MoNb2TaW (#38) by r²SCAN => mean nearest-neighbour (NN) distance of tantalum for a coordination number of 8 2.808 Å
NbPt2SSe7Ta (#6) by PBE+D3(BJ) => mean nearest-neighbour (NN) distance of tantalum for a coordination number of 8 2.709 Å, mean nearest-neighbour (NN) distance of niobium for a coordination number of 8 2.684 Å